Crystal  Symmetry  Case  Theory  Calculated smallest direct gap [eV]
ordered Ge₀.₂₅Si₀.₇₅  P3m1  +1.6% equibiaxial strain in (0001)  PBEsol  0.357